First-principles data

## amorphous mixed oxide of indium, gallium and zinc in the atomic proportions 3:2:1, O atom (neighbours Ga at 1.83 Å (which has 4 O), Ga at 1.85 Å (4 O), Ga at 1.95 Å (5 O); 2.42 Å from the defect) at an O vacancy holding one H (charge +1; as H on metal; the missing O was bonded to 2 In and 2 Ga; nearest metals In at 2.0 Å, Ga at 2.3 Å, In at 2.3 Å, Ga at 2.4 Å and In at 2.9 Å)
DFT-r2SCAN results
remark: such values missed their lab check; a learned potential made the glass
¹⁷O quadrupole coupling constant (C_Q): 5.61 MHz
quadrupole asymmetry parameter η: 0.41

## amorphous mixed oxide of indium, gallium and zinc in the atomic proportions 4:2:3, O atom (bonded to 2 In and 2 Zn; 2.87 Å from the defect) at an O vacancy (charge +2; the missing O was bonded to 2 In, 1 Ga and 1 Zn; nearest metals Ga at 2.0 Å, In at 2.1 Å, In at 2.5 Å, Zn at 2.6 Å and Zn at 3.2 Å)
DFT-r2SCAN results
remark: such values missed their lab check; a learned potential made the glass
¹⁷O quadrupole coupling constant (C_Q): -2.21 MHz
quadrupole asymmetry parameter η: 0.63

## a-In2O3, O atom (bonded to 3 In at 2.07 to 2.17 Å), non-defective cell, melt-quench realization 4
r²SCAN with semicore states results
remark: such values missed their lab check; a learned potential made the glass
¹⁷O quadrupole coupling constant (C_Q): 4.25 MHz

## Ga-Zn-O in the amorphous phase (Ga:Zn at. ratio 2:1), O atom (bonded to 2 Ga and 1 Zn; 2.76 Å from the defect) at an O vacancy (charge +2; the missing O was bonded to 2 Ga and 2 Zn; nearest metals Ga at 1.8 Å, Zn at 2.3 Å, Zn at 2.6 Å, Ga at 2.6 Å and Zn at 3.0 Å)
HSE06 on r²SCAN geometries results
remark: such values missed their lab check; a learned potential made the glass; includes a lasting rearrangement of the glass
¹⁷O quadrupole coupling constant (C_Q): 6.56 MHz

## low-density amorphous structure of InGaZnO4 at 5.53 grams per cubic centimetre, O atom (bonded to 2 In and 1 Ga; 3.83 Å from the defect) at interstitial H (charge +1; as a hydroxyl; nearest metals Ga at 2.3 Å, Zn at 2.6 Å, Zn at 2.7 Å, Ga at 2.9 Å and In at 3.1 Å)
HSE06 on r²SCAN geometries results
remark: such values missed their lab check; a learned potential made the glass
¹⁷O quadrupole coupling constant (C_Q): 5.14 MHz

## amorphous In-Ga-Zn oxide (In:Ga:Zn = 1:3:2), O atom (of a hydroxyl; neighbours Ga at 1.84 Å (which has 4 O), In at 2.17 Å (6 O); H at 0.997 Å; 1.0 Å from the defect) at interstitial H (charge +1; as a hydroxyl; nearest metals Zn at 2.4 Å, Ga at 2.4 Å, In at 2.7 Å, Zn at 3.1 Å and In at 3.1 Å)
HSE06 on r²SCAN geometries results
remark: such values missed their lab check; a learned potential made the glass; the sign means little, as η is near 1
¹⁷O quadrupole coupling constant (C_Q): -4.65 MHz
quadrupole asymmetry parameter η: 0.90

## amorphous In-Ga-Zn oxide (In:Ga:Zn = 1:1:2), O atom (bonded to 2 In and 1 Ga; 3.43 Å from the defect) at an O vacancy holding one H (charge -1; as H on metal; the missing O was bonded to 1 In and 2 Zn; nearest metals Zn at 1.6 Å, Zn at 1.9 Å, In at 2.0 Å, Zn at 3.0 Å and Zn at 3.1 Å)
HSE06 on r²SCAN geometries results
remark: such values missed their lab check; a learned potential made the glass; it may ionize in a larger cell; metals trap two of the electrons, and in HSE06 such forms are almost never as stable as charge +1
¹⁷O quadrupole coupling constant (C_Q): 4.72 MHz

## amorphous In-Ga-Zn oxide (In:Ga:Zn = 3:1:2), O atom (bonded to 1 Ga and 3 Zn at 1.91 to 2.02 Å), defect-free, quenched sample 1
r²SCAN with semicore states results
remark: such values missed their lab check; a learned potential made the glass
¹⁷O quadrupole coupling constant (C_Q): -1.98 MHz

## In-Ga-O in the amorphous phase (In:Ga at. ratio 2:1), O atom (bonded to 2 In and 1 Ga at 1.85 to 2.10 Å), non-defective cell, melt-quench realization 1
r²SCAN with semicore states results
remark: such values missed their lab check; a learned potential made the glass
¹⁷O quadrupole coupling constant (C_Q): 5.42 MHz

## amorphous In-Ga oxide (In:Ga = 1:2), O atom (bonded to 2 In and 1 Ga; 3.69 Å from the defect) at interstitial H (charge -1; as H on metal; nearest metals Ga at 1.5 Å, Ga at 2.2 Å, Ga at 2.8 Å, Ga at 3.1 Å and Ga at 3.7 Å)
DFT-r2SCAN results
remark: such values missed their lab check; a learned potential made the glass; usually not the lowest form at this charge; includes a lasting rearrangement of the glass
¹⁷O quadrupole coupling constant (C_Q): 4.40 MHz
quadrupole asymmetry parameter η: 0.56

## amorphous mixed oxide of indium, gallium and zinc in the atomic proportions 4:1:1, O atom (bonded to 2 In, 1 Ga and 1 Zn at 1.88 to 2.35 Å), non-defective cell, melt-quench realization 3
r²SCAN with semicore states results
remark: such values missed their lab check; a learned potential made the glass
¹⁷O quadrupole coupling constant (C_Q): 4.69 MHz

## amorphous mixed oxide of indium, gallium and zinc in the atomic proportions 2:1:2, O atom (bonded to 2 In and 1 Zn; 2.98 Å from the defect) at interstitial H (charge -1; as a hydroxyl; nearest metals Zn at 2.3 Å, Ga at 2.5 Å, Ga at 2.5 Å, Zn at 2.6 Å and Zn at 2.8 Å)
DFT-r2SCAN results
remark: such values missed their lab check; a learned potential made the glass; metals trap two of the electrons, and in HSE06 such forms are almost never as stable as charge +1
¹⁷O quadrupole coupling constant (C_Q): 4.00 MHz
quadrupole asymmetry parameter η: 0.58

## In-Ga-O in the amorphous phase (In:Ga at. ratio 1:1), O atom (bonded to 1 In and 2 Ga; 3.98 Å from the defect) at an O vacancy holding two H (charge 0; as two H on metals; the missing O was bonded to 2 In and 1 Ga; nearest metals Ga at 1.9 Å, In at 2.1 Å, In at 2.2 Å, Ga at 3.6 Å and In at 3.7 Å)
DFT-r2SCAN results
remark: such values missed their lab check; a learned potential made the glass
¹⁷O quadrupole coupling constant (C_Q): 5.08 MHz
quadrupole asymmetry parameter η: 0.43

## In-Zn-O in the amorphous phase (In:Zn at. ratio 1:3), O atom (bonded to 1 In and 3 Zn; 3.88 Å from the defect) at an O vacancy holding two H (charge +2; as one H on metal and a hydroxyl; the missing O was bonded to 3 In and 1 Zn; nearest metals Zn at 2.1 Å, In at 2.1 Å, In at 2.2 Å, In at 2.7 Å and Zn at 2.8 Å)
HSE06 on r²SCAN geometries results
remark: such values missed their lab check; a learned potential made the glass
¹⁷O quadrupole coupling constant (C_Q): -3.01 MHz

## amorphous mixed oxide of indium, gallium and zinc in the atomic proportions 5:1:3, O atom (bonded to 2 In and 1 Zn at 1.98 to 2.12 Å), non-defective cell, melt-quench realization 4
DFT-r2SCAN results
remark: such values missed their lab check; a learned potential made the glass
¹⁷O quadrupole coupling constant (C_Q): 5.64 MHz
quadrupole asymmetry parameter η: 0.73

## amorphous In-Ga-Zn oxide (In:Ga:Zn = 1:2:1), O atom (bonded to 3 Ga; 2.93 Å from the defect) at an O vacancy (charge 0; the missing O was bonded to 1 In and 2 Ga; nearest metals Ga at 1.4 Å, In at 1.7 Å, Ga at 2.9 Å, Zn at 3.3 Å and Ga at 3.4 Å)
LAK on r²SCAN geometries results
remark: such values missed their lab check; a learned potential made the glass
¹⁷O quadrupole coupling constant (C_Q): 3.40 MHz